Simulation summary

Co5WSi4 [P4/mmm] | r2SCAN meta-GGA (remark: doubtful) | volume: 10.9 Å³ per atom
ScCrAs2 [R-3m] | SevenNet-l3i5 (machine-learned potential) | elastic constant C44: 55.90 GPa | Poisson's ratio (Hill average): 0.264 | longitudinal speed of sound in a polycrystal: 4.658 km/s | transverse speed of sound in a polycrystal: 2.638 km/s | elastic Debye temperature: 329.3 K
BaPdNiGa(11-20) [R3m], 8.6 Å thick layer | r2SCAN meta-GGA | mean distance to the nearest neighbour: 2.600 Å | distance between the film's outermost nuclei: 7.190 Å | shortest distance between two atoms: 2.401 Å
ScMo2Al3In [Fmm2] | HSE06 hybrid DFT | calculated band gap: 0.00 eV
Cu2SiSe3 [Cmc2_1] | DFT (PBEsol) | electron effective mass: 0.08 electron masses
MnNiCu2(100) [I4/mmm], 7.0 Å thick layer | HSE06 hybrid DFT | work function: 3.94 eV
Sr2AgGeSi2 [Fmmm], neutral O interstitial, 24-atom cell, from the pure elements | rMS-RPBEl (remark: doubtful: it includes the strain energy of another functional's geometry) | formation energy: -2.94 eV
GeBiTe3 [P-31m], sheet, 4 layers | r²SCAN+D3(BJ)-ATM | cleavage energy: 0.24 J/m²
La6CN2O3 [C2/m] | SCAN+rVV10 (remark: doubtful: it includes the strain energy of another functional's geometry) | formation energy: -2.26 eV per atom
HfPt2Se3Te3 [Cm] | r²SCAN+D3(BJ) | volume: 25.4 Å³ per atom
In7FeSe8 [Pm], middle one of the dopant pairs | DFT-LDA (remark: doubtful: the moment doesn't fit the electron count, so bands are partly filled on this k-mesh) | net spin moment of the cell: 7.534 μB | largest spin moment on one atom: 3.037 μB
TaSiTe [P4/nmm] | HSE06 hybrid DFT | density of states within about 0.4 eV of the Fermi level: 0.355 states/eV per atom